First-principles data

Q: What does HISS give for an O monovacancy close to the am-Al2O3/beta-Ga2O3(-201) heterointerface (3.3 Å into the β-Ga2O3 layer from interface 1, site with 3 gallium neighbours) (remark: one site in one model; a metastable level in HSE06; the same calculation in HSE06 missed its lab check)?
A: The transition level above valence band of β-Ga2O3 (+2/+1) is 3.91 eV and the transition level above valence band of β-Ga2O3 (+1/0) is 3.60 eV.